Calculated properties

We ran WC on the (100) surface of Sr2Ca2Bi2S in I4/mmm (5.2 Å thick film) (remark: doubtful: it includes the strain energy of another functional's geometry) and found that its surface energy per unit area is 0.54 J/m2.
We ran PBEsol on the (110) surface of ordered Cd0.5Zn0.5S in Pmn21 (13.7 Å thick film) and found that its surface energy per unit area is 0.39 J/m2.
We ran WC on the (110) surface of L10 PtHg (12.6 Å thick film) (remark: doubtful: it includes the strain energy of another functional's geometry) and found that its surface energy per unit area is 1.70 J/m2.
We ran r²SCAN on the (11-20) surface of Li2CaAg2As2 in R-3m (11.0 Å thick film) and found that its surface energy per unit area is 0.83 J/m2.
When the (10-10) surface of ordered Ba0.5Sr0.5 in P-3m1 (11.0 Å thick film) is calculated with WC (remark: doubtful: it includes the strain energy of another functional's geometry), the surface energy per unit area is 0.36 J/m2.
We ran PET-OMat-S (machine-learned potential) on the (110) surface of Y8Al in I4/mmm (14.8 Å thick film) and found that its surface energy per unit area is 0.79 J/m2.
When the (100) surface of SnTe3 in P4/nmm (8.8 Å thick film) is calculated with PBEsol (remark: doubtful: the cells may differ in a second way, such as a distortion that only some of them made, so their differences needn't come from the stated change), the surface energy per unit area is 0.32 J/m2.
When the (10-10) surface of rhombohedral gallium fluoride (4.3 Å thick film) is calculated with SevenNet-0 (machine-learned potential) (remark: doubtful: the cells may differ in a second way, such as a distortion that only some of them made, so their differences needn't come from the stated change), the surface energy per unit area is 0.33 J/m2.
When the (100) surface of Ni8SnAs2 in P-1 (8.2 Å thick film) is calculated with HSE12s (remark: doubtful: it includes the strain energy of another functional's geometry), the surface energy per unit area is 1.49 J/m2.
We ran r²SCAN on the (001) surface of rock-salt gallium telluride in Fm-3m (11.6 Å thick film) and found that its surface energy per unit area is 0.17 J/m2.
We ran WC on the (110) surface of Ag3Cu in P4/mmm (4.0 Å thick film) and found that its surface energy per unit area is 1.41 J/m2.
When the (10-10) surface of Y2Ni3Cu in P63/mmc (4.4 Å film) is calculated with r2SCAN+rVV10, the surface energy per unit area is 1.52 J/m2.
When the (110) surface of ScVFe2 in P4/mmm (10.3 Å thick film) is calculated with WC (remark: doubtful: it includes the strain energy of another functional's geometry), the surface energy per unit area is 2.44 J/m2.
When the (11-20) surface of SrAg2Zn in R3m (9.1 Å thick film) is calculated with SevenNet-l3i5 (machine-learned potential), the surface energy per unit area is 0.51 J/m2.
We ran HSE06 on the (001) surface of MoSn2O6 in P42/mnm (14.6 Å film) (remark: doubtful: it includes the strain energy of another functional's geometry) and found that its surface energy per unit area is 0.76 J/m2.
When the (010) surface of CoCu4Al5 in C2/m (4.0 Å film) is calculated with PBEsol, the surface energy per unit area is 1.62 J/m2.
We ran PBEsol on the (010) surface of Ga2Al3P3Sb2 in Imm2 (10.1 Å film) and found that its surface energy per unit area is 0.83 J/m2.
We ran PBEsol on the (100) surface of GdCuGa3 in I4mm (6.1 Å thick film) and found that its surface energy per unit area is 1.30 J/m2.
We ran MS-PBEl on the (11-20) surface of KInSbH in R3m (11.3 Å film) (remark: doubtful: it includes the strain energy of another functional's geometry) and found that its surface energy per unit area is 0.34 J/m2.
When the (010) surface of PdNiSn4 in P21/c (3.5 Å film) is calculated with r²SCAN, the surface energy per unit area is 0.77 J/m2.
We ran HSE06 on the (0001) surface of D019 trinickel aluminide (8.1 Å thick film) (remark: doubtful: it includes the strain energy of another functional's geometry) and found that its surface energy per unit area is 1.72 J/m2.
We ran PBEsol+D3(BJ) on the (10-10) surface of Cs3Cl2Br in P-3m1 (8.6 Å thick film) (remark: doubtful: it includes the strain energy of another functional's geometry) and found that its surface energy per unit area is 0.36 J/m2.
When the (100) surface of IrCoNi2Al4 in I4mm (6.0 Å film) is calculated with PET-OMat-S (machine-learned potential), the surface energy per unit area is 1.74 J/m2.
When the (11-20) surface of RbCrSe2 in P-3m1 (7.6 Å film) is calculated with rSCAN (remark: doubtful: it includes the strain energy of another functional's geometry), the surface energy per unit area is 0.45 J/m2.